According to PBE, NaZn2Al2 in I4/mmm has a calculated energy gap of 0.00 eV.
According to PBEsol, nitratine (NaNO$_{3}$) (at p = 2 GPa) has a conduction-band effective mass of 2.49 m_e.
At the LDA level, trigonal ordered MoS$_{1.5}$Se$_{0.5}$ in P3m1, no. 156 (under uniaxial strain of -1.5% in the [1$\bar{1}$00] direction) (remark: doubtful: it includes the strain energy of another functional's geometry) shows a strain-induced change in total energy of -0.282 meV per atom.
According to PET-OMat-S (machine-learned potential), tetragonal ordered Hf$_{0.25}$Zr$_{0.75}$O$_{2}$ in P$\bar{4}$m2, no. 115 (under uniaxial strain of +2.4% in the [001] direction) has a mean atomic volume of 11.7 A^3/atom.
According to PBE+U, monoclinic Fe$_{3}$CuO$_{2}$F$_{6}$ in P2$_{1}$/c, no. 14 has a lattice parameter a of 5.589 Å, a b of 4.787 Å, a cell parameter along the c axis of 10.75 Å and a β angle of the conventional unit cell of 97.20 °.
At the rev-vdW-DF2 level, 1T-CrS$_{2}$ shows a magnetization M of 0.69 μB per atom.
At the RPBE level, rhombohedral Ti$_{2}$CN in R$\bar{3}$m, no. 166 ((0001) plane strained biaxially by +3%, remaining dimensions unchanged) shows a density of states N(E) averaged over approximately E$_{F}$ ± 0.2 eV of 0.342 states/eV per atom and an average electron speed at the Fermi level of 5.724 10⁵ m/s.
At the PET-OMat-S (machine-learned potential) level, orthorhombic Sn$_{3}$S$_{2}$Se in Immm, no. 71 shows a lowest zone-center optical phonon frequency (negative if imaginary) of -64.78 cm-1.